Simulation summary

We ran r²SCAN on Gd2Ni2Pb [P4/mbm] and found that its ρ_calc is 10.26 g/cm^3, its energy above the lowest-energy combination of other phases is 64 meV atom⁻¹, its cohesive energy E_c is 4.47 eV per atom and its electronic density of states at the Fermi level N(E_F) is 0.61 per eV per atom.

When cobalt pyrovanadate (Co2V2O7) [C2/m] is calculated with r2SCAN+U, the ρ_calc is 4.37 g/cm^3 and the energy above the lowest-energy combination of other phases is 182 meV atom⁻¹.